r2SCAN+rVV10 gives BeCd4Se5 (space group I-4) a percentage lattice strain Δa/a at 1% volume dilatation of 0.35 and a percent change in lattice parameter c per 1% change in volume of 0.29.
r²SCAN predicts that Ni3Sn-type Al3La has a percentage lattice strain Δa/a at 1% volume dilatation of 0.37 and a percent change in lattice parameter c per 1% change in volume of 0.25.
r2SCAN+rVV10 predicts that Al2Te5 (space group C2/m) has a percentage lattice strain Δa/a at 1% volume dilatation of 0.54, a percentage b-axis strain at 1% volumetric strain of 0.10 and a percent change in lattice parameter c per 1% change in volume of 0.51.
r²SCAN predicts that ordered Sn0.875Ge0.125O2 (space group Immm) has a percentage lattice strain Δa/a at 1% volume dilatation of 0.41, a percentage b-axis strain at 1% volumetric strain of 0.42 and a percent change in lattice parameter c per 1% change in volume of 0.17.
r²SCAN predicts that ordered Ba0.25Sr0.75O (space group Cmmm) has a percentage lattice strain Δa/a at 1% volume dilatation of 0.33, a percentage b-axis strain at 1% volumetric strain of 0.34 and a percent change in lattice parameter c per 1% change in volume of 0.34.
r²SCAN predicts that Ta4N5 (space group I4/m) has a percentage lattice strain Δa/a at 1% volume dilatation of 0.37 and a percent change in lattice parameter c per 1% change in volume of 0.27.
r2SCAN+rVV10 predicts that trigonal Bi2Mg3 has a percentage lattice strain Δa/a at 1% volume dilatation of 0.32 and a percent change in lattice parameter c per 1% change in volume of 0.36.
r²SCAN gives Ba3Ir2O9 (space group R-3c) a percentage lattice strain Δa/a at 1% volume dilatation of 0.26 and a percent change in lattice parameter c per 1% change in volume of 0.49.
r2SCAN+U+rVV10 predicts that NH4Fe(HCO2)Cl2 (space group C2/c) has a percentage lattice strain Δa/a at 1% volume dilatation of 0.91, a percentage b-axis strain at 1% volumetric strain of -0.09 and a percent change in lattice parameter c per 1% change in volume of 0.06.
r²SCAN predicts that BeAl2SiN4 (space group I-42m) has a percentage lattice strain Δa/a at 1% volume dilatation of 0.36 and a percent change in lattice parameter c per 1% change in volume of 0.29.
r2SCAN+rVV10 predicts that skippenite (Bi2TeSe2) (space group R-3m) has a percentage lattice strain Δa/a at 1% volume dilatation of 0.16 and a percent change in lattice parameter c per 1% change in volume of 0.69.
r²SCAN predicts that InPd2Y2 (space group P4/mbm) has a percentage lattice strain Δa/a at 1% volume dilatation of 0.30 and a percent change in lattice parameter c per 1% change in volume of 0.40.
r²SCAN predicts that IrGd6O12 (space group R-3) has a percentage lattice strain Δa/a at 1% volume dilatation of 0.32 and a percent change in lattice parameter c per 1% change in volume of 0.36.
r2SCAN+U gives FeK2P2O7 (space group P-421m) a percentage lattice strain Δa/a at 1% volume dilatation of 0.20 and a percent change in lattice parameter c per 1% change in volume of 0.61.
r2SCAN+rVV10 predicts that Ge5Te6 (space group R-3m) has a percentage lattice strain Δa/a at 1% volume dilatation of 0.21 and a percent change in lattice parameter c per 1% change in volume of 0.58.
r2SCAN+rVV10 predicts that MoSeS (space group P-6m2) has a percentage lattice strain Δa/a at 1% volume dilatation of 0.12 and a percent change in lattice parameter c per 1% change in volume of 0.76.
r²SCAN predicts that MgGaN (space group P4/nmm) has a percentage lattice strain Δa/a at 1% volume dilatation of 0.39 and a percent change in lattice parameter c per 1% change in volume of 0.22.
r²SCAN gives EuH2 (space group Pnma) a percentage lattice strain Δa/a at 1% volume dilatation of 0.41, a percentage b-axis strain at 1% volumetric strain of 0.31 and a percent change in lattice parameter c per 1% change in volume of 0.28.
r2SCAN+rVV10 predicts that SiTeS (space group P21/c) has a percentage lattice strain Δa/a at 1% volume dilatation of 0.49, a percentage b-axis strain at 1% volumetric strain of 0.29 and a percent change in lattice parameter c per 1% change in volume of 0.21.
r2SCAN+U predicts that NiSb2O4 (space group P42/mbc) has a percentage lattice strain Δa/a at 1% volume dilatation of 0.39 and a percent change in lattice parameter c per 1% change in volume of 0.23.
r2SCAN+U predicts that inverse trirutile WCr2O6 has a percentage lattice strain Δa/a at 1% volume dilatation of 0.37 and a percent change in lattice parameter c per 1% change in volume of 0.26.
r2SCAN+U predicts that Ruddlesden-Popper Fe2Sr3O7 has a percentage lattice strain Δa/a at 1% volume dilatation of 0.34 and a percent change in lattice parameter c per 1% change in volume of 0.32.
r²SCAN predicts that VCu3Ba2S6 (space group C2/c) has a percentage lattice strain Δa/a at 1% volume dilatation of 0.32, a percentage b-axis strain at 1% volumetric strain of 0.29 and a percent change in lattice parameter c per 1% change in volume of 0.09.
r2SCAN+rVV10 gives CaRb4Br6 (space group R-3c) a percentage lattice strain Δa/a at 1% volume dilatation of 0.37 and a percent change in lattice parameter c per 1% change in volume of 0.27.